{"formula": "NaBiF6", "sg": "R-3", "xc": "PBEsol+D3(BJ)", "remark": "doubtful", "hole eff. mass (directional harmonic avg.) [m₀]": 7.772}